[r²SCAN] Ca3RuC4 (C2/m), 99Ru Mössbauer spectrum: isomer shift against Ru metal (Ru) = -0.11 mm/s, quadrupole coupling (Ru) = -2.00 mm/s, field gradient Vzz (Ru) = -25.9 ×10²¹ V/m², field gradient's asymmetry (Ru) = 0.38
[r²SCAN] Sr3Fe2RuO9 (P4/mmm, no. 123), 99Ru Mössbauer spectroscopy: isomer shift against Ru metal (Ru) = 0.00 mm/s, quadrupole coupling (Ru) = -0.80 mm/s, field gradient Vzz (Ru) = -10.3 ×10²¹ V/m², field gradient's asymmetry (Ru) = 0.07
[r²SCAN] Ni5RuAl6 (Cmmm, no. 65), 99Ru Mössbauer spectroscopy: isomer shift against Ru metal (Ru) = -0.30 mm/s, quadrupole coupling (Ru) = -0.12 mm/s, field gradient Vzz (Ru) = -1.52 ×10²¹ V/m², field gradient's asymmetry (Ru) = 0.42
[r²SCAN] NaLi2RuH5 (Immm), 99Ru Mössbauer spectrum: isomer shift against Ru metal (Ru) = -0.40 mm/s, quadrupole coupling (Ru) = 1.10 mm/s, field gradient Vzz (Ru) = 14.2 ×10²¹ V/m², field gradient's asymmetry (Ru) = 0.48
[r²SCAN] La6RuRh2Pt (R3, no. 146), 99Ru Mössbauer spectroscopy: isomer shift against Ru metal (Ru) = 0.26 mm/s, quadrupole coupling (Ru) = -0.36 mm/s, field gradient Vzz (Ru) = -4.65 ×10²¹ V/m², field gradient's asymmetry (Ru) = 0.00
[r²SCAN] RuGe (Pm-3m), 99Ru Mössbauer spectrum: isomer shift against Ru metal (Ru) = -0.65 mm/s, quadrupole coupling (Ru) = 0.00 mm/s
[r²SCAN] NbRuB3 (Cmcm, no. 63), 99Ru Mössbauer spectroscopy: isomer shift against Ru metal (Ru) = -0.40 mm/s, quadrupole coupling (Ru) = -0.36 mm/s, field gradient Vzz (Ru) = -4.67 ×10²¹ V/m², field gradient's asymmetry (Ru) = 0.86
[r²SCAN] CaCu3Mn3RuO12 (R-3, no. 148), 99Ru Mössbauer spectroscopy: isomer shift against Ru metal (Ru) = -0.12 mm/s, quadrupole coupling (Ru) = 0.19 mm/s, field gradient Vzz (Ru) = 2.45 ×10²¹ V/m², field gradient's asymmetry (Ru) = 0.00
[r²SCAN] La4RuCu3 (P4/mmm, no. 123), 99Ru Mössbauer spectroscopy: isomer shift against Ru metal (Ru) = -0.03 mm/s, quadrupole coupling (Ru) = 0.12 mm/s, field gradient Vzz (Ru) = 1.59 ×10²¹ V/m², field gradient's asymmetry (Ru) = 0.00
[r²SCAN+rVV10] Ho4RuBr5 (P42/nnm), 99Ru Mössbauer spectrum: isomer shift against Ru metal (Ru) = 0.22 mm/s, quadrupole coupling (Ru) = -0.06 mm/s, field gradient Vzz (Ru) = -0.83 ×10²¹ V/m², field gradient's asymmetry (Ru) = 0.34
[r²SCAN] RuRh2Ga4 (I4/mmm), 99Ru Mössbauer spectrum: isomer shift against Ru metal (Ru) = -0.56 mm/s, quadrupole coupling (Ru) = -0.22 mm/s, field gradient Vzz (Ru) = -2.88 ×10²¹ V/m², field gradient's asymmetry (Ru) = 0.00
[r²SCAN] Nb2RuSi2 (C2/m), 99Ru Mössbauer spectrum: isomer shift against Ru metal (Ru) = -0.18 mm/s, quadrupole coupling (Ru) = 0.29 mm/s, field gradient Vzz (Ru) = 3.76 ×10²¹ V/m², field gradient's asymmetry (Ru) = 0.43